- near-interfacial O_i defect in an a-ZrO2/a-Al2O3 stack, 4.3 Å deep in a-ZrO2 from interface 1, 1 O + 2 Zr bonded in charge state +2, 3 Zr bonded in charge state -2: HSE06 hybrid DFT (remark: one site in one model; a metastable level; its depth differs with its charge; this method missed its lab check; includes rebonding) vertical level above valence band of amorphous ZrO2 (charge +1 to 0) 3.04 eV, relaxation energy after the vertical transition (charge +1 to 0) 2.02 eV, mass-weighted displacement ΔQ between the charge states (+1/0) 15.6 amu^½ Å